Simulation summary

## an O vacancy near the interface of HfO2/SiO2 on Si(001), 1.7 Å into the amorphous SiO2 from interface 3, the second interface of SiO2 with HfO2, at a site bonded to 2 Si
HISS results
remark: one site in one model; shallow levels aren't counted
thermodynamically stable charge state with the Fermi level at the Si valence band maximum: 2 e
stable defect charge at the n-type limit of the Si gap (EF = E_CBM): 0.00 e

## a regular Si-Si bond with added H and OH near the interface of SiO2 on Si(001) (model 3), 1.6 Å into the Si from interface 1
HISS results
remark: one site in one model; shallow levels aren't counted; a lower structure may be missing; its depth differs with its charge
thermodynamically stable charge state with the Fermi level at the Si valence band maximum: 2 e
stable defect charge at the n-type limit of the Si gap (EF = E_CBM): 0.00 e